Calculated properties

According to DFT-r2SCAN, MnP4 (manganese tetraphosphide) in C2/c has a computed energy gap of 0.0 eV. In experiments on MnP4 (monoclinic 8-layer (8L), C2/c), the band gap is 0.28 eV (single crystal, thermal gap, twice the resistivity activation energy, resistivity vs temperature).

At the DFT-r2SCAN level, Sr2Pt4GeSb3 in P-4m2 shows a computed energy gap of 0.0 eV.

At the DFT-r2SCAN level, Zr2Al in Cmcm shows a computed energy gap of 0.0 eV. Experiment gives Zr2Al (phase not stated) a band gap of 0 eV (metallic, no gap).

According to DFT-HSE06, Fr2IF in P4/nmm has a computed energy gap of 4.7 eV.

At the DFT-r2SCAN level, CaSbO2I in P21/m shows a computed energy gap of 3.0 eV.

At the DFT-HSE06 level, BaGaAlO4 in C2 shows a computed energy gap of 5.3 eV.

According to r²SCAN+rVV10, HgAlSeBr in P3m1 has a computed energy gap of 2.1 eV.

At the DFT-r2SCAN level, Cr2IrC in P63/mmc shows a computed energy gap of 0.0 eV.

According to DFT-HSE06, Cs3Y3PuS8 in R-3m has a computed energy gap of 2.0 eV.

According to DFT-HSE06, Tl3TeCl7 in Cm has a computed energy gap of 3.0 eV.

According to DFT-r2SCAN, TiTa2NbB4 in Pmm2 has a computed energy gap of 0.0 eV.

At the DFT-HSE06 level, Ba3Po2Se in P-3m1 shows a computed energy gap of 2.1 eV.

According to DFT-HSE06, ClO2F (chloryl fluoride) in Cc has a computed energy gap of 5.3 eV.

According to DFT-HSE06, Tl3TaSeS3 in R3m has a computed energy gap of 2.9 eV.

At the DFT-HSE06 level, (XeF2)(IF5) in I4/m shows a computed energy gap of 4.9 eV.

According to DFT-HSE06, BaYAgO3 in P21/m has a computed energy gap of 3.5 eV.